Simulation summary

AlN (aluminum nitride), titanium–zirconium complex (Ti_Al–Zr_Al), charge -1, spin 1/2, about Cs symmetry, nucleus: N with 2 Al at 1.80 Å, 1 Ti at 2.05 Å and 1 Zr at 2.09 Å, 2.09 Å from the atom with the most spin / r2SCAN on HSE06 geometries (remark: the ground state is unsure) / ¹⁴N nuclear quadrupole coupling constant: -0.94 MHz / Voronoi spin population of the atom: 0.039 electrons